DFT results

r2SCAN predicts that the potassium scandium vanadium oxide K3ScV2O8 (space group P-3m1) has a ratio of bulk modulus to shear modulus of 1.67, a speed of sound (longitudinal) of 5.76 km/s, a shear-wave speed c_s of 3.32 km/s, a Debye-averaged speed of sound of 3.69 km/s, a T_D of 443 K and a κ_ph,min of 1.1 W/m-K.
r2SCAN predicts that the magnesium cadmium sulfide MgCdS2 (space group P1) has a ratio of bulk modulus to shear modulus of 3.05, a speed of sound (longitudinal) of 4.81 km/s, a shear-wave speed c_s of 2.30 km/s, a Debye-averaged speed of sound of 2.58 km/s, a T_D of 269 K and a κ_ph,min of 0.64 W/m-K.